hydroxyl-covered α-Al2O3(1-102) bearing 4.1 bridging and 4.1 terminal OH per nm², surface Al atom (bonded to 5 O, and to S of the adsorbate; 1.5 Å below the adsorbate-free surface's top heavy atom) beside reacted EtSH (split into C2H5S (on Al) and H (on O)), surface concentration Γ = 0.82 nm⁻²; HSE06 ΔSCF on r2SCAN+rVV10 geometries (remark: its lab check passed, but had no case like this; other products may be lower); Al 2p3/2 relative binding energy (substrate line set to zero) 0.03 eV
cyclo-CH(CH2CH3)CH2CH2CH2CH2 adsorbed on the Al/Ru-terminated RuAl(110) surface; detailed balance with unit sticking on rev-vdW-DF2 (remark: this method missed its lab check on binding energies); lg(k_des/s⁻¹) at T = 200 °C 6.6; lg(k_des/s⁻¹) at T = 300 °C 8.5; lg(k_des/s⁻¹) at T = 400 °C 9.8
amorphous indium zinc oxide with an atomic In:Zn ratio of 1:5, O atom (bonded to 2 In and 1 Zn; 2.96 Å from the defect) at an O vacancy holding one H (charge -1; as H on metal; the missing O was bonded to 2 In and 2 Zn; nearest metals Zn at 1.8 Å, In at 2.3 Å, In at 2.4 Å, Zn at 2.7 Å and Zn at 3.6 Å); DFT-r2SCAN (remark: not checked against measurements; a learned potential made the glass; it may ionize in a larger cell; metals trap two of the electrons, and in HSE06 such forms are almost never as stable as charge +1; without the cell's charged background, about 0.2 eV higher per unit of positive charge; with the core hole its sign may differ); O 1s binding energy shift in the initial-state approximation, relative to the O mean in the pristine film -0.41 eV; initial-state ΔBE(O 1s) vs. the same atom without the defect 0.05 eV
a Ga vacancy with added H near the interface of SiO2 on the polar faces of GaN, 3.3 Å into the GaN from interface 1, the Ga face, (0001), of GaN against SiO2; TASK (remark: one site in one model; a metastable level in HSE06; the defect moves or rebonds away from this site; an unsure charge correction; the same calculation in HSE06 missed its lab check); Fermi level position above the GaN VBM where the stable charge state changes between +4 and +3 0.23 eV
zinc-blende GeSi, W atom occupying a Ge lattice site, neutral defect with 2 unpaired electrons, host modeled as ordered; PBEsol (partly with r2SCAN force constants) + T-matrix (remark: not checked against measurements; leaves out scattering by the defect's spin or reorientation; from a small supercell, whose images affect the defect strongly; the real, disordered material conducts heat much less well); f_res,min from the phonon scattering phase shifts, sharp or broad resonance 1.9 THz
a-Si3N4 surface at coverages of 4.3 nm⁻² for NH2 and 4.3 nm⁻² for NH, etch step (*N)2SiF2 + HF(g) → (*N)SiF3 + *NH (HF breaking the Si-N back bond, with a neighbouring group of the surface as the proton's relay; once the site has reacted with 1 HF), Si center, neighbors before reaction F (1.59 Å), F (1.61 Å), N (1.73 Å) and N (1.75 Å), scission of the 1.73 Å bond, 1.16 nm² cell; r2SCAN+rVV10 (remark: this method missed its lab check on barriers; a proton is already shared or passed in the adsorbed state; its edge-sharing tetrahedra may be unusually reactive; one patch of a glass that a learned potential made; one site of one small amorphous model; the surface is metastable, as it has a lower form); barrier height ΔE‡ above the adsorbed pre-reaction complex 1.92 eV
polar o-HfO2 with 6.25% of the cations replaced by In and 1.56% of the O sites left vacant as compensation, Hf30In2O63 SQS (one configuration), (001) film strained biaxially by -2%, collective polarization reversal, o-t-o path; HSE06 on r2SCAN+rVV10 geometries (remark: not checked against measurements); barrier height for polarization switching 58.3 meV per formula unit
gas-phase adduct of BCl3 with CH3SH preceding protonolysis to BCl2SCH3 and HCl, singlet state; PW6B95-D3(BJ)//ωB97X-D3(BJ) (remark: not checked against measurements); enthalpy change from the free reactants at 298 K -31.0 kJ mol⁻¹
protonolysis reaction Ta(CH3O)2Br3(g) + CH3OH(g) → Ta(CH3O)3Br2(g) + HBr(g); r2SCAN-D4//ωB97X-D3(BJ) (remark: the same calculation in ωB97M-V missed its lab check on transition metals' reaction enthalpies); ΔrH(298 K) -10.8 kJ mol⁻¹
lone lead adatom on suspended monolayer 1H-WSe2 with one W and three of its coordinating Se atoms missing, cut from the upper surface, landing site for approach from below; r2SCAN+rVV10; Bader charge of Pb 0.59 e; local magnetic moment on the Pb atom from Hirshfeld partitioning 0.00 μB; M_tot 0.0 μB; nearest-neighbor Pb–Se distance 3.05 angstrom; nearest-neighbor Pb–W distance 3.13 angstrom
diamond (Fd-3m structure) in which antimony substitutes for 3.12% of the carbon atoms (5.5×10²¹ impurities per cubic centimeter), periodic dopants in the neutral charge state, lattice vectors of the r2SCAN-relaxed undoped host; DFT-r2SCAN (remark: not checked against measurements); computed band gap change due to dopant-induced lattice strain alone -0.239 eV
lone aluminum adatom at a B step on Al(111) whose edge has tantalum in every second site; transition-state theory on PBEsol with r2SCAN+rVV10's prefactor (remark: the same calculation in r2SCAN+rVV10 missed its lab check on barriers; the added element's arrangement is assumed); downhill hop rate across the step edge, per path, 25 °C 6.4e+08 s⁻¹; downhill hop rate across the step edge, per path, 100 °C 3.4e+09 s⁻¹; downhill hop rate across the step edge, per path, 250 °C 2.3e+10 s⁻¹; downhill hop rate across the step edge, per path, 400 °C 6.6e+10 s⁻¹